{"formula": "PdBa₆N", "sg": "C2/m", "xc": "DFT-r2SCAN", "lattice constant a [Å]": 7.663, "lattice constant b [Å]": 13.64, "lattice constant c [Å]": 7.528, "β of the conventional cell [°]": 108.7}
{"formula": "Hg₂La", "sg": "P6/mmm", "case": "(112̄0) facet, 12.5 Å film", "xc": "DFT-r2SCAN", "density of states within about 0.2 eV of the Fermi level [states/eV per atom]": 0.847}
{"formula": "InGa3PAs3", "sg": "P1", "case": "(010) surface, 8.1 Å film", "xc": "PET-OMat-S (machine-learned potential)", "surface energy [J/m2]": 0.51}
{"formula": "Ga₃ZnIr₂Fe₄Ru₂Ti₄", "sg": "Fmm2", "xc": "DFT-r2SCAN", "density of states within about 0.4 eV of the Fermi level [states/eV per atom]": 0.516, "spin polarisation near the Fermi level [%]": -45.62, "largest spin moment on one atom [μB]": 2.104}
{"formula": "InSbSTe₂", "sg": "Pm", "xc": "r2SCAN+D3(BJ)", "mean electron effective mass [m_e]": 0.22}
{"formula": "Al₂B₄PAs₅", "sg": "Cm", "case": "point defect Sb_{As} (site 3 of 5), 1 in 15", "xc": "DFT (LDA)", "remark": "doubtful: it includes the strain energy of another functional's geometry", "substitution energy [eV]": 0.88}
{"formula": "2H-SiC", "sg": "P63mc", "case": "Cu substituting for Si, 1 in 36", "xc": "DFT-r2SCAN", "largest spin moment on one atom [μB]": 0.620}
{"formula": "PtTeSe₄", "sg": "C2/m", "xc": "optB88-vdW", "density of states within about 0.4 eV of the Fermi level [states/eV per atom]": 0.368}
{"formula": "AlBa₂Te₄", "sg": "P2₁/m", "case": "point defect I_{Te} (site 1 of 3), 1 in 16", "xc": "DFT-r2SCAN", "remark": "doubtful", "substitution energy [eV]": -0.39}
{"formula": "NaRbO", "sg": "P4/nmm", "case": "(100) facet, 6.1 Å film", "xc": "SCAN", "remark": "doubtful: it includes the strain energy of another functional's geometry", "surface energy [J/m2]": 0.51}
{"formula": "CoPtO₂ delafossite", "case": "point defect Zr_{Pt}, 1 in 7", "xc": "DFT-r2SCAN", "lattice constant a [Å]": 2.841, "lattice constant c [Å]": 17.96, "mean distance from the doped site to its 2 nearest neighbours [Å]": 2.066, "change in volume per atom [%]": 2.325}
{"formula": "Rh₅Cr", "sg": "P6̄2m", "xc": "vdW-DF3-opt2", "density of states within about 0.2 eV of the Fermi level [states/eV per atom]": 1.173}
{"formula": "Sn₂ZnCdAs₄", "sg": "I4̄", "xc": "PET-MAD-S 1.6 (machine-learned potential)", "shear modulus (Hill average) [GPa]": 26.99, "Young's modulus (Hill average) [GPa]": 69.70, "elastic constant C11 [GPa]": 78.07, "elastic constant C12 [GPa]": 43.49, "elastic constant C13 [GPa]": 44.68, "elastic constant C33 [GPa]": 79.46}
{"formula": "Al₇GaSb₈", "sg": "Cm", "case": "point defect V_{Sb}⁰ (site 4 of 8), 32-atom cell, from the pure elements", "xc": "DFT-PBEsol", "remark": "doubtful: it relaxed to a cell whose proportions differ from the given one's by over 8%", "formation energy [eV]": 3.01}
{"formula": "RhZr", "sg": "Cmcm", "xc": "DFT-PBEsol", "density of states within about 0.4 eV of the Fermi level [states/eV per atom]": 0.591, "shear modulus (Hill average) [GPa]": 53.61, "Young's modulus (Hill average) [GPa]": 146.1, "Poisson's ratio (Hill average)": 0.363, "longitudinal speed of sound in a polycrystal [km/s]": 5.219, "transverse speed of sound in a polycrystal [km/s]": 2.422}
{"formula": "Ni₂FeRhO₆", "sg": "R3", "case": "point defect V_{Ni}⁰ (site 1 of 2), 40-atom cell", "xc": "WC", "remark": "doubtful: the moment doesn't fit the electron count, so bands are partly filled on this k-mesh", "net spin moment of the cell [μB]": 21.13, "largest spin moment on one atom [μB]": 3.470}